| Compound | Space group | Case | Theory | Remark | Result |
|---|---|---|---|---|---|
| HfMoSb | I4/mmm | Mo-site Re, 25% Re doping | HSE | - | density of states within about 0.4 eV of the Fermi level 0.360 states/eV per atom |
| GaGeMn | P4/nmm | Ge-site Sb, 1 out of 8 | r²SCAN | - | density of states within about 0.4 eV of the Fermi level 0.441 states/eV per atom; spin polarisation near the Fermi level -26.66 %; largest spin moment on one atom 3.441 μB |
| Ag3BiS2Se2 | P1 | - | mTASK | - | density of states within about 0.4 eV of the Fermi level 0.487 states/eV per atom |
| Sc4SnBiN2 | P-6m2 | C substituting for N, 1 in 8 | r2SCAN+D3(BJ) | - | density of states within about 0.4 eV of the Fermi level 0.418 states/eV per atom |
| Si4C | I41/amd | As substituting for Si (next to 2 C), 1 in 40 | GFN1-xTB (tight binding) | - | density of states within about 0.4 eV of the Fermi level 0.154 states/eV per atom |
| In3Mg4 | P6_3/m | Mg-site Ag (next to 9 In and 3 Mg), 1 out of 16 | HSE | - | density of states within about 0.4 eV of the Fermi level 0.354 states/eV per atom |
| CuNiPt2Ti2Zn2 | P-4m2 | neutral Ni vacancy, supercell of 32 atoms | AM05 | - | density of states within about 0.4 eV of the Fermi level 0.721 states/eV per atom |
| S2Sc4Zn | P2_1/m | - | r²SCAN | - | density of states within about 0.4 eV of the Fermi level 0.612 states/eV per atom |
| Al3Cu3Pt4 | P3m1 | neutral Pt vacancy (next to 5 Al, 3 Cu and 3 Pt), supercell of 30 atoms | GGA-PBEsol | - | density of states within about 0.4 eV of the Fermi level 0.380 states/eV per atom |
| Ru3Sn2S2 | R-3m | neutral H interstitial, 28-atom cell | r2SCAN+SOC | - | density of states within about 0.4 eV of the Fermi level 0.737 states/eV per atom |
| AsSc5Se4 | Immm | - | BEEF-vdW | - | density of states within about 0.4 eV of the Fermi level 0.600 states/eV per atom |
| HfZr2TiSi8 | Amm2 | Ta substituting for Zr, 25% Ta | GGA-PBEsol | - | density of states within about 0.4 eV of the Fermi level 0.325 states/eV per atom |
| Ge2NbSi14Ta2W5 | Amm2 | dopants close together | HSE | - | density of states within about 0.4 eV of the Fermi level 0.191 states/eV per atom |
| In3Pd4 | R-3 | In-site Sn, 1 out of 12 | r²SCAN | - | density of states within about 0.4 eV of the Fermi level 0.327 states/eV per atom |
| tantalum disilicide | P3_212 | - | HISS | - | density of states within about 0.4 eV of the Fermi level 0.237 states/eV per atom |
| AuHf3N | R-3m | N-site P, 1 out of 7 | r²SCAN | - | density of states within about 0.4 eV of the Fermi level 0.511 states/eV per atom |
| MoTa3W2 | Pm | neutral W vacancy (8-fold site), supercell of 36 atoms | r2SCAN+D3(BJ) | - | density of states within about 0.4 eV of the Fermi level 0.778 states/eV per atom |
| Al4Cu3InNi2 | Cm | - | LDA | - | density of states within about 0.4 eV of the Fermi level 0.300 states/eV per atom |
| Ni6SnZn | P-6m2 | neutral Zn antisite on the Ni site (site 2 of 2), supercell of 24 atoms | r²SCAN | - | density of states within about 0.4 eV of the Fermi level 0.855 states/eV per atom; largest spin moment on one atom 0.239 μB |
| Al2LaSi2 | I4/mmm | neutral Al vacancy, supercell of 45 atoms | r²SCAN | - | density of states within about 0.4 eV of the Fermi level 0.418 states/eV per atom |
| Pt12TaV3 | Fmm2 | - | r²SCAN | - | density of states within about 0.4 eV of the Fermi level 0.769 states/eV per atom; energy of mixing from VPt3 and TaPt3 in the Pmmn structure 4.630 meV/atom |
| B3CoFeNi | Pm | neutral Co antisite on the Fe site (site 1 of 2), supercell of 48 atoms | GGA-PBEsol | - | density of states within about 0.4 eV of the Fermi level 0.493 states/eV per atom; spin polarisation near the Fermi level -3.25 %; net spin moment of the cell 0.814 μB; largest spin moment on one atom 0.779 μB |
| rhombohedral bismuth | R-3m | - | HSEsol | doubtful | density of states within about 0.4 eV of the Fermi level 0.113 states/eV per atom |
| C2N2NbTi3 | R3m | C-site P (next to 6 Ti), 1 out of 8 | HSE | - | density of states within about 0.4 eV of the Fermi level 0.272 states/eV per atom |
| CaCu2O3 | Pmmn | Sc substituting for Cu, 25% Sc | AM05 | doubtful | density of states within about 0.4 eV of the Fermi level 0.258 states/eV per atom |
| HfInPt4 | P2_1/m | - | r²SCAN | - | density of states within about 0.4 eV of the Fermi level 0.342 states/eV per atom |
| Sc3Ru2In3 | P-62m | - | mTASK | - | density of states within about 0.4 eV of the Fermi level 0.568 states/eV per atom |
| As2Bi2Hf3Zr | P3m1 | As-site Si (next to 6 Hf), 1 out of 8 | r²SCAN | - | density of states within about 0.4 eV of the Fermi level 0.346 states/eV per atom |
| Co3Rh | Pm-3m | Rh-site Nb, 1 out of 8 | HISS | - | density of states within about 0.4 eV of the Fermi level 0.301 states/eV per atom; spin polarisation near the Fermi level -29.05 %; net spin moment of the cell 54.56 μB; largest spin moment on one atom 2.200 μB |
| NiCuZnAl | P4mm | neutral Zn vacancy, 32-atom cell | GGA-PBEsol | - | density of states within about 0.4 eV of the Fermi level 0.371 states/eV per atom |
| Ga2Sr5 | C2/c | - | GGA-PBEsol | - | density of states within about 0.4 eV of the Fermi level 1.063 states/eV per atom |
| NOZr6 | P-31c | - | HSE | - | density of states within about 0.4 eV of the Fermi level 0.436 states/eV per atom |